Calculated properties

Compound & System & Method & Remark & net Ru growth per cycle at 200 °C [atoms/nm²] & net Ru growth per cycle at 300 °C [atoms/nm²] \\
\hline
thermal ALD of ruthenium on Ru(10-15) from Ru(p-cymene)(1,3-cyclohexadiene) with O3 then H2 as co-reactants & doses: 10 Pa for 2 s then 100 Pa for 10 s then 100 Pa for 10 s, with 5 s purges, chd: 1,3-cyclohexadiene, cymene: p-cymene & a mean-field microkinetic model on optB88-vdW//rev-vdW-DF2 (worse than guessing on published processes) & this model missed its lab check; every site acts as a step edge in the model; the precursor already loosens a ligand as it lands; the model has no sink for the precursor's carbon, so any that stays limits growth; unlimited, CVD-like growth from an endless supply of gas, with solid C favoured & 24 & 38000 \\